Simulation summary

Crystal	Space group	System	Method	Remark	Result
Pb5SnTe6	C2/m	+0.75% biaxial strain in the (100) plane	N12	-	theoretical band gap E_g 0.50 eV
Pb3Sn3Se2Te4	C2/m, No. 12	+3% biaxial strain in the (010) plane	mBEEF	-	theoretical band gap E_g 0.34 eV
ScHfO2	P6_3/mmc, No. 194	-	r2SCAN meta-GGA	-	average volume per atom 11.4 Å^3/atom
Pb3MgSnS5	R3m, No. 160	-	r2SCAN meta-GGA	-	average volume per atom 24.4 Å^3/atom
Ti2PdB2	Cmmm	-	DFT (PBEsol)	without LO-TO splitting	highest phonon wavenumber at q = 0 (without LO–TO splitting) 843 1/cm
RbHS	R3m, No. 160	at 3 GPa	HSE06 hybrid DFT	doubtful: it includes the strain energy of another functional's geometry	H − H(Cmcm) 8.860 meV/atom
MnTiNbAu	P4mm, No. 99	-	HSE06 hybrid DFT	-	average volume per atom 16.9 Å^3/atom
TiBr2	R3m, No. 160	on the lattice of TiCl2	HLE17	-	theoretical minimum direct band gap 1.059 eV
BaBi2ZrO6	R-3, No. 148	-	DFT (PBEsol)	-	K_0 66 GPa
Ti3V3C5N	P4/mmm, No. 123	-	DFT (PBEsol)	-	DOS within ~0.4 eV of E_F 0.453 states/eV per atom
ordered Mg0.5Zn0.5Se	P3m1, No. 156	at 3 GPa	PBE0	-	theoretical band gap E_g 3.56 eV
NbPtGa	F-43m, No. 216	-	DFT-LDA	-	average volume per atom 17.6 Å^3/atom